Simulation summary

With harmonic transition-state theory on r²SCAN+rVV10//rev-vdW-DF2, we obtain for the reaction TiI4* + AlH2* → AlH2I* + TiI3* on Al-terminated Al3Ti(110) (remark: the same calculation in rev-vdW-DF2 missed its lab check on barriers; may include the slab's own magnetism) a common logarithm of the rate constant of the forward reaction in s⁻¹ per site, at 200 °C and unit coverages of 10.4, a common logarithm of the rate constant of the forward reaction in s⁻¹ per site, at 300 °C and unit coverages of 10.8, a common logarithm of the rate constant of the forward reaction in s⁻¹ per site, at 400 °C and unit coverages of 11.1 and a 300 °C reverse rate constant per site at unit coverages, log10(k/s⁻¹) of 8.5.

Calculations on Al3Nb [I4/mmm] (Al-rich by 0.2 at.%, D0_22 phase) with PBEsol + dilute-defect thermodynamics (remark: the same calculation in r2SCAN missed its lab check on diffusion in compounds) yield an apparent activation energy for diffusion parallel to c by the Al vacancy mechanism at 300 °C, formation and migration energies combined of 3.78 eV, an Arrhenius activation energy of D_c for the Al antisite-vacancy pair at 300 °C, including defect formation and migration of 5.71 eV, an Arrhenius activation energy of D_c for the Nb antisite-vacancy pair at 300 °C, including defect formation and migration of 7.86 eV and an effective diffusion activation energy, interstitial Al, c direction, 300 °C, including formation and migration contributions of 4.81 eV.

With optB88-vdW//rev-vdW-DF2, we obtain for the reaction CHCHCHCC* → CHCHCH* + C2* on Ni-terminated δ-Ni2Si(100) (axes b < a < c) (remark: the same calculation in rev-vdW-DF2 missed its lab check) a reaction barrier measured from the adsorbed reactant of 1.34 eV.

With r²SCAN ΔSCF on r²SCAN+rVV10 geometries, we obtain for a surface O atom (bonded to 2 Zr, and to Zr of the adsorbate; 0.4 Å below the adsorbate-free surface's top heavy atom) beside the adsorbed product of the step (O)2Zr(NMe2)2* + H2O → (O)2Zr(NMe2)(OH)* + HNMe2 (earlier: Zr(NMe2)4 binds at O-H and loses NMe2 as HNMe2, then the grafted group loses NMe2 as HNMe2 to another O-H) on hydroxylated monoclinic ZrO2(-111) surface (4.5 bridging OH/nm²) (0.75 nm⁻² coverage) (remark: its lab check passed, but had no case like this; the product may have lower forms) an E_B(O 1s) (adsorbate-free surface E_vac = 0, calibrated to one experimental line) of 534.24 eV, an O 1s core-level shift with respect to the substrate line of -0.42 eV, an initial-state component of the O 1s binding energy shift with respect to the substrate line of -0.51 eV and a final-state (screening) contribution to the O 1s binding energy shift from the substrate line of 0.09 eV.

With r²SCAN+rVV10, we obtain for initially pristine α-Al2O3(0001) with HF adsorbed at 15.3 nm⁻² (1.37 nm^2 surface supercell) (remark: a rebuilt layer, which a real surface needn't reach; from a provisional projection) a pre-modification ⟨ICOHP(Al–O)⟩ over unbroken backbonds of outward-displaced surface Al coordinated by 3 added F of -5.75 eV and a post-modification average ICOHP of the intact back-bonds to O from a raised surface Al coordinated to 3 added F of -5.30 eV.

Calculations on the elementary step CH3CNHCH2* + * → CH3CNHCH* + H* on Rh(111) with rev-vdW-DF2 (remark: not checked against measurements) yield a reaction energy with each species adsorbed separately of -0.22 eV.

With binary-encounter-Bethe (BEB) theory on Hartree-Fock orbitals with an ωB97M-V threshold, we obtain for gaseous IrI(CO)3 (name: tricarbonyliodoiridium) (remark: not checked against measurements; Hartree-Fock's electronic state may differ from DFT's) a ⟨σ_ion v⟩ for Maxwellian electrons at kT_e = 2 eV of 7.8e-16 m³/s, a ⟨σ_ion v⟩ for Maxwellian electrons at kT_e = 3 eV of 5.1e-15 m³/s, a ⟨σ_ion v⟩ for Maxwellian electrons at kT_e = 5 eV of 2.8e-14 m³/s and a ⟨σ_ion v⟩ for Maxwellian electrons at kT_e = 10 eV of 1.3e-13 m³/s.

With rev-vdW-DF2, we obtain for Al/Ni-terminated NiAl(110) with one Ni atom 4.2 Å below the surface replaced by Hf (remark: this method missed its lab check on pure metals) an E_sub (Hf from Hf(s), Ni to FM Ni(s)) of 2.48 eV.